First-principles data

* CaZnGe2N4 (I-4): r2SCAN valence-band separation Ev1 − Ev2 0.14 eV
* cubic Pd-Pt-Au-Zn compound PdPtAuZn (F-43m, No. 216): r2SCAN plasma frequency 5.91 eV, square root of the mean-square Fermi velocity 8.56 ×10⁵ m/s, product of resistivity and mean free path 13.1 ×10⁻¹⁶ Ω m²
* monoclinic HfTi2TaN4 (hafnium titanium tantalum nitride) (P2/m, No. 10): r2SCAN density of states at the Fermi level with spin-orbit coupling 0.41 per eV per atom, cohesion energy calculated with SO coupling 6.93 eV/atom
* rhombohedral PrMo6S8 (praseodymium molybdenum sulfide) (R-3, No. 148): r2SCAN Bader volume averaged over Pr sites 20.1 Å^3, Bader volume averaged over Mo sites 13.3 Å^3, Bader volume averaged over S sites 22.6 Å^3
* orthorhombic Ca8Mn5Ti3O23 (calcium manganese titanium oxide) (Pmm2, No. 25): HSE06 theoretical energy gap for one spin direction 3.37 eV
* monoclinic Ba-Au-Ga-Bi compound Ba2Au6GaBi (C2/m, No. 12): r2SCAN Bader volume averaged over Ba sites 28.2 Å^3, Bader volume averaged over Au sites 26.9 Å^3, Bader volume averaged over Ga sites 15.5 Å^3, Bader volume averaged over Bi sites 31.2 Å^3
* Ni10GaB3 (Fm-3m): r2SCAN N(EF) 0.52 per eV per atom
* orthorhombic Ce-Tl compound Ce3Tl5 (Cmcm, No. 63): r2SCAN mean atomic volume 29 Å3/atom
* tetragonal Sr4YbF10 (strontium ytterbium fluoride) (I4/mmm, No. 139): r2SCAN closest Yb–F contact distance 2.44 angstrom, closest Sr–F contact distance 2.50 angstrom
* Tl2SrMgCl6 (R-3): r2SCAN+rVV10 E_form -2.0 eV/atom
* tetragonal SrPbMo2O8 (strontium lead molybdenum oxide) (I-4m2, No. 119): r2SCAN with spin–orbit coupling spin splitting ΔEVB 0.00 meV, energy separation of the spin-split conduction bands 60 meV
* monoclinic La3BiPO (P2_1/m, No. 11): r2SCAN+rVV10 average interband ε₂ between 800 and 2500 nm 6.1